DFT results

1. CsTaS3 in Pnma: r²SCAN+rVV10 shifted to the HSE06 gap calculated onset energy in excess of the band gap Eg 0.37 eV, energy at which direct absorption first reaches 10 per micrometre 2.72 eV, absorption coefficient at 589 nm from direct transitions 0.030 per μm, ideal PCE at 0.5 μm absorber thickness (direct transitions only) 13.5 %
2. Zr-Ga compound ZrGa3 in I4/mmm: r2SCAN meta-GGA 400–700 nm absorption cross section per volume of a sphere in water in the small-particle limit 7.0 μm²/μm³, 700–1350 nm absorption cross section per volume of a sphere in water in the small-particle limit 4.9 μm²/μm³
3. Ru-Ga-Al compound Ru6Ga5Al in Cmmm: r2SCAN meta-GGA atomic volume 13 Å^3/atom
4. Mg-Pd compound Mg4Pd3 in R-3: r2SCAN meta-GGA B0 90 GPa
5. CsLuZnTeSe2 in Cmcm: r²SCAN+rVV10 magnitude of e²qQ/h at the Lu site 1002 MHz, highest nuclear quadrupole resonance frequency of lutetium 212 MHz, principal EFG component Vzz at the Zn site -2.98 ×10²¹ V/m², η of the EFG at Zn 0.88, magnitude of e²qQ/h at the Zn site 8.80 MHz, highest nuclear quadrupole resonance frequency of zinc 2.37 MHz
6. Ti-V-Ni compound Ti2VNi9 in P4/mmm: r2SCAN meta-GGA magnetic moment at the V site 1.10 Bohr magnetons
7. W-Ru-Ir compound W5RuIr4 in P4/mmm: r2SCAN meta-GGA dNN(W–Ru) 2.73 Å, dNN(W–Ir) 2.75 Å
8. MoNiP2 (molybdenum nickel phosphide) in Pnma: r2SCAN meta-GGA atomic volume 13 Å^3/atom